Simulation summary

Ag4HgGe2S7 (Cc), substitutional Ca on the Ag site (site 4 of 4), on 1 of 8 sublattice sites
functional: DFT (PBEsol)
substitution energy E_sub: -2.66 eV

B6C (R-3m), substitutional Ga on the C site, on 1 of 8 sublattice sites
functional: PET-OMAD-S (machine-learned potential)
substitution energy E_sub: 0.37 eV

CsCl-type CoSi (Pm-3m), Cu substituting for Co, 1 in 16
functional: DFT (r2SCAN)
substitution energy E_sub: 1.94 eV

intermetallic BaPtZn (P63/mmc), substitutional Sr on the Ba site, on 1 of 8 sublattice sites
functional: DFT (PBEsol)
substitution energy E_sub: -0.08 eV

C15 TiCo2, substitutional Ir on the Co site, on 1 of 16 sublattice sites
functional: AM05
remark: doubtful: it includes the strain energy of another functional's geometry
substitution energy E_sub: -0.35 eV

intermetallic Ta3Ni (Pm-3n), substitutional Fe on the Ni site, on 1 of 8 sublattice sites
functional: DFT (PBEsol)
substitution energy E_sub: -0.11 eV

Hf6O (hafnium oxide) (R-3), substitutional vanadium on the Hf site, on 1 of 24 sublattice sites
functional: r2SCAN+SOC
remark: doubtful: it includes the strain energy of another functional's geometry
substitution energy E_sub: 1.17 eV

RbCu2VS4 (Ama2), Te substituting for S (next to 2 Cu and 1 V), 1 in 16
functional: DFT (r2SCAN)
substitution energy E_sub: 1.05 eV

Mg2HfPd9 (P4/mmm), Zn substituting for Mg, 1 in 4
functional: DFT (r2SCAN)
substitution energy E_sub: 0.59 eV

silver indium telluride (I-42d), substitutional Pt on the In site, on 1 of 8 sublattice sites
functional: DFT (r2SCAN)
substitution energy E_sub: 1.86 eV

cubic tin dioxide (Pa-3), substitutional Ta on the Sn site, on 1 of 8 sublattice sites
functional: vdW-DF-C09
substitution energy E_sub: -3.80 eV

CaMgGe (calcium magnesium germanide) (P4/nmm), substitutional As on the Ge site, on 1 of 8 sublattice sites
functional: DFT (PBEsol)
substitution energy E_sub: -0.58 eV

1T-hafnium diselenide (P-3m1), substitutional Mo on the Hf site, on 1 of 9 sublattice sites
functional: hybrid DFT (HSE06)
remark: doubtful: it includes the strain energy of another functional's geometry
substitution energy E_sub: 3.80 eV

CV2 (P-3m1), substitutional Ge on the C site, on 1 of 9 sublattice sites
functional: hybrid DFT (HSE06)
remark: doubtful: it includes the strain energy of another functional's geometry
substitution energy E_sub: 5.04 eV

Sr2Cu4AlGe3 (strontium copper aluminum germanide) (C222), substitutional Li on the Cu site (site 3 of 3), on 1 of 12 sublattice sites
functional: DFT (r2SCAN)
substitution energy E_sub: 0.25 eV

BaSi2 (C2/m), Ga substituting for Si (site 2 of 2), 1 in 16
functional: optPBE-vdW
remark: doubtful: it includes the strain energy of another functional's geometry
substitution energy E_sub: -0.41 eV

TaSi4C5 (P3m1), Sb substituting for Ta, 1 in 4
functional: DFT (r2SCAN)
substitution energy E_sub: 3.35 eV

CN (Pnnm), substitutional Be on the N site, on 1 of 16 sublattice sites
functional: r2SCAN+D3(BJ)
remark: doubtful: it includes the strain energy of another functional's geometry
substitution energy E_sub: 2.55 eV

Ca3Au8Si3 (P-1), Cu substituting for Au (site 4 of 4), 1 in 16
functional: SevenNet-l3i5 (machine-learned potential)
substitution energy E_sub: 0.28 eV

Cr3Si-type triniobium aluminide, substitutional Sb on the Al site, on 1 of 8 sublattice sites
functional: TM
remark: doubtful: it includes the strain energy of another functional's geometry
substitution energy E_sub: -0.72 eV

NaCrSe2 (sodium chromium selenide) (P-3m1), substitutional Ni on the Cr site, on 1 of 9 sublattice sites
functional: WC
remark: doubtful: it includes the strain energy of another functional's geometry
substitution energy E_sub: 1.44 eV

Zn4SSe3 (P-4m2), Cu substituting for Zn (next to 4 Se), 1 in 16
functional: PET-OMat-S (machine-learned potential)
substitution energy E_sub: 1.30 eV

Ti3TaC2 (titanium tantalum carbide) (R-3m), substitutional B on the C site (next to 6 Ti), on 1 of 8 sublattice sites
functional: PET-OMAD-S (machine-learned potential)
substitution energy E_sub: 1.37 eV

β-gallium(II) sulfide, substitutional Al on the Ga site, on 1 of 16 sublattice sites
functional: rVV10
substitution energy E_sub: -0.63 eV